crystal, case, method, remark, result
Cu(111) in contact with GeO₂(110) (rutile structure), -, r2SCAN+rVV10, this method failed a lab check: a work of adhesion's change between two substrates, work of separation 1.30 J m⁻²; work of adhesion (capped at twice the metal surface energy) 1.30 J m⁻²; angle of contact 107 degrees
monolayer ZrS2 on TiN(110), -, r2SCAN+rVV10, -, unrelaxed work of adhesion 1.729 J m⁻²; vertical distance between the monolayer and the surface 2.411 angstrom; work function Φ of the contact 3.094 eV; vacuum level shift on adding the 2D layer 2.108 eV
TiAl(101) in contact with Ti-ended Ti₅Si₃(0001) (Mn5Si3 structure), -, r2SCAN+rVV10, -, work of separation 3.08 J m⁻²; work of adhesion (capped at twice the metal surface energy) 3.08 J m⁻²; angle of contact 60 degrees; interface distance d_int 1.55 angstrom
Hg0.5625Zn0.4375S/ZnS0.0625Se0.9375 on ZnSe(001), -, HSE06+SOC, -, Ec(second layer) - Ec(first layer) 1.148 eV; Ev(first layer) - Ev(second layer) -0.204 eV; calculated energy gap of the first layer 1.400 eV; calculated energy gap of the second layer 2.345 eV
film of InGa₃N₄(010) [wurtzite (11-20)] on Ag₂SO₄(001), -, r2SCAN+rVV10 with HSE06 band edges, -, Ev(film) - Ev(substrate) 1.00 eV; Ec(film) - Ec(substrate) 0.02 eV
InGaAs₂(001)/YTe interface, -, DFT-r2SCAN, -, areal energy density of the interface -0.33 J m⁻²
Zn dopant on the interfacial Ga site of the ZrB₂(0001)/GaN(0001) contact, impurity sheet density 0.71×10¹⁴ cm⁻², DFT-r2SCAN, an idealized interface; this method failed its lab check on Si and Ge, ΔΦBn (doped − undoped) 0.00 eV
Pm-3m ZrRh3(100) on I-42m Cu2ZnSiTe4(001), -, r2SCAN+rVV10 with HSE06 band edges, this method failed a lab check: a barrier's change between two metals on one substrate, φBn 0.60 eV; φBp 0.28 eV
Pd(111)/BaSb₂O₆(101̄1), -, r2SCAN+rVV10, -, shortest nearest-neighbor distance across the interface 2.05 angstrom; interfacial dipole energy 0.01 eV
CaMg₂N₂(0001)/InGaSb₂(112) [zincblende (110)], -, r2SCAN+rVV10, -, work of separation 0.52 J m⁻²; shortest nearest-neighbor distance across the interface 2.19 angstrom; interfacial dipole energy -0.94 eV
"Si(111)/Rh₂Si interface, with S segregated at the interface", -, r2SCAN with HSE06 band edges, this method failed its lab check, φBn 0.47 eV; φBp 0.65 eV
AgMg(110) in contact with YF₃(111) (β-YF3 structure), -, r2SCAN+rVV10 with HSE06 band edges, -, φBn 3.14 eV
Fe(110) in contact with ZnGa₂O₄(001) (spinel structure), -, r2SCAN+rVV10 with HSE06 band edges, -, φBn 0.86 eV
β-Ga₂O₃(2̄01)/V interface, -, DFT-r2SCAN, -, areal energy density of the interface -2.41 J m⁻²
P42/mnm RuO2(110) on Cmcm CaAg(010), -, r2SCAN+rVV10, -, work of separation 3.20 J m⁻²; shortest nearest-neighbor distance across the interface 2.16 angstrom; contact potential Vc 2.74 eV
film of ReRh on SiO₂, -, r2SCAN with HSE06 band edges, a learned potential made the glass; doubtful, φBp 4.886 eV
P213 RuSi(100) on P-3m1 MgAl2C2(10-11), -, r2SCAN+rVV10 with HSE06 band edges, -, Ev(film) - Ev(substrate) 0.54 eV; Ec(film) - Ec(substrate) -1.29 eV
TiAl(101) in contact with ZrO2-ended BaZrO₃(001) (cubic perovskite structure), -, r2SCAN+rVV10, this method failed a lab check: a work of adhesion's change between two substrates, work of separation 1.43 J m⁻²; work of adhesion (capped at twice the metal surface energy) 1.43 J m⁻²; angle of contact 108 degrees
GaTe/PbI₂ bilayer, -, r2SCAN+rVV10 with HSE06 band edges, this method failed a lab check: barrier for holes, Ev(bottom layer) - Ev(top layer) -1.159 eV
La substituting for Ni at the NiSi₂(001)/Si(001) interface, impurity sheet density 0.84×10¹⁴ cm⁻², DFT-r2SCAN, another sort of site lies lower; an idealized interface; this method failed its lab check, segregation energy E_seg from the NiSi₂ interior -5.49 eV
VH₂(110)/Pb₂OClF(001), -, r2SCAN+rVV10, this method failed a lab check: work of separation, work of separation 1.01 J m⁻²
bilayer MnSiTe3, -, r2SCAN+rVV10, -, normal stiffness per unit area 41.4 GPa/nm; interlayer shear force constant per unit area 6.7 GPa/nm; vertical gap between the layers' outermost atomic centres 3.374 angstrom
Pa-3 CuS2(100) on P4/mmm TiAl(110), -, r2SCAN+rVV10, -, work of separation 3.61 J m⁻²; shortest nearest-neighbor distance across the interface 2.24 angstrom; contact potential Vc 1.03 eV
bcc W(111)/Ag₃AsS₄(010) stack, -, r2SCAN+rVV10 with HSE06 band edges, this method failed a lab check: a barrier's change between two metals on one substrate, φBn 0.92 eV; φBp 0.67 eV